Calculated properties

HSE06 hybrid DFT predicts that H interstitial in amorphous InGaZnO4 (cooling rate 270 K/ps) (model 7 (168 atoms/cell)) (remark: a learned potential made the glass; not checked against measurements; the RPA puts such levels lower in energy) has a transition level below conduction band (+1/-1, between each charge's most stable site, counting only the hydride at -1) of -0.87 eV and a transition level below conduction band (+1/-1, between each charge's most stable site) of -0.71 eV.